Within DFT-r2SCAN, Nd3Ag4Sn4 [Immm] is found to have a D(EF) of 0.20 per eV per atom. Within DFT-r2SCAN, sodium hafnium zirconium sulfide (Na2Hf2ZrS6) [C2/m] is found to have a shortest Hf–S distance of 2.56 Å, a shortest Zr–S distance of 2.60 Å and a shortest Na–S distance of 2.83 Å. Within DFT-r2SCAN, magnesium nickel phosphide (Mg2Ni12P7) [P-6] is found to have a perceptual lightness L* of 76, an a* value of 0.00, a CIELAB b* (+ yellow, − blue) of 8 and a C*ab of 8. CaAlB14 [Imma] was studied in DFT-r2SCAN, where its mean Bader charge on calcium atoms equals 1.39 e, its mean Bader charge on aluminum atoms equals 2.39 e and its mean Bader charge on boron atoms equals -0.27 e. Na5GdMo4O16 [I41/a] was studied in DFT-r2SCAN, where its ratio of bulk to shear moduli (K/G) equals 2.35, its longitudinal wave velocity equals 4.60 km s⁻¹, its sound velocity vT (shear mode) equals 2.40 km s⁻¹, its mean sound speed equals 2.68 km s⁻¹, its T_Debye equals 329 K and its minimum lattice contribution to the thermal conductivity equals 0.89 W m⁻¹ K⁻¹. LaCrF7 [P21/c] was studied in r2SCAN+U, where its μ_Cr equals 1.62 μB. Within r2SCAN+rVV10, strontium gallium arsenide (Sr3Ga2As4) [C2/m] is found to have an average volume per atom of 26 Å3/atom. Within r2SCAN+U, copper iridium fluoride (CuIrF6) [C2/c] is found to have an occupation n_3d per Cu atom of 9.1, a barycentre of the filled part of the Cu 3d band referenced to the valence band edge Ev of -4.11 eV, an occupation n_5d per Ir atom of 6.4, a barycentre of the filled part of the Ir 5d band referenced to the valence band edge Ev of -3.24 eV, an occupation n_2p per F atom of 5.6 and a barycentre of the filled part of the F 2p band referenced to the valence band edge Ev of -4.72 eV. intermetallic CaAu2Bi [Amm2] was studied in DFT-r2SCAN, where its Ca 3d partial density of states at the Fermi level per eV per Ca atom equals 0.32, its Au 5d partial density of states at the Fermi level per eV per Au atom equals 0.080, its Bi 6s partial density of states at the Fermi level per eV per Bi atom equals 0.022 and its Bi 6p partial density of states at the Fermi level per eV per Bi atom equals 0.69. Hf2Co2Pt2ZnAl [P-4m2] was studied in DFT-r2SCAN, where its Hf 5d partial density of states at the Fermi level per eV per Hf atom equals 0.43, its Co 3d partial density of states at the Fermi level per eV per Co atom equals 0.22, its Pt 5d partial density of states at the Fermi level per eV per Pt atom equals 0.14, its Zn 3d partial density of states at the Fermi level per eV per Zn atom equals 0.007 and its Al 3p partial density of states at the Fermi level per eV per Al atom equals 0.18. Within DFT-r2SCAN, vanadium platinum silicide (VPtSi) [Pnma] is found to have a computed smallest direct band-gap energy Eg,dir of 0.36 eV and a computed E_gap with SO coupling of 0.10 eV. intermetallic GdNi3 [R-3m] was studied in DFT-r2SCAN, where its absorption cross section per unit volume of a small sphere in water from 400 to 700 nm equals 15 μm²/μm³ and its absorption cross section per unit volume of a small sphere in water from 700 to 1350 nm equals 3.9 μm²/μm³. Within DFT-r2SCAN, strontium platinum tin germanide (Sr2Pt3SnGe4) [P-4m2] is found to have an electronic density of states N(EF) with SO coupling of 0.37 per eV per atom. radium yttrium nickel oxide (RaY2NiO5) [Immm] was studied in DFT-HSE06, where its magnitude of the largest Ni magnetic moment within atomic spheres equals 1.63 μB. yttrium platinum phosphide (Y2Pt3P) [Fmmm] was studied in DFT-r2SCAN, where its electronic density of states N(EF) with SO coupling equals 0.27 per eV per atom and its spin-orbit-corrected cohesive energy E_coh equals 5.77 eV atom⁻¹. Within r2SCAN+rVV10, La4GaSeS2 [P2/m] is found to have an average volume per atom of 27 Å3/atom.